Calculated properties

With rev-vdW-DF2//r²SCAN+rVV10, we obtain for the reaction [C2H5O]* + Ru(tmm)(CO)3 → [C2H5O]Ru(tmm)(CO)2* + CO (Ru(tmm)(CO)3 = tricarbonyl(trimethylenemethane)ruthenium) at a full inhibitor layer of ethanol (bound by EtOH → C2H5O* + ½ H2; 5.7 per nm²), less one molecule per cell, on bare Ru(0001) (1.57 nm² cell) (remark: not checked against measurements) a reaction energy from the separated reactants to the adsorbed products of -0.66 eV and a ΔE$_r$ for non-interacting reactants going to non-interacting products of -0.28 eV.

Calculations on the reaction cyclo[C(CH3)(O)CHCHCHCHCH]* → PhMe* + O* on Mo(110) with RPBE//rev-vdW-DF2 (remark: not checked against measurements) yield a surface reaction energy ΔE, each adsorbate in its own cell of -1.81 eV.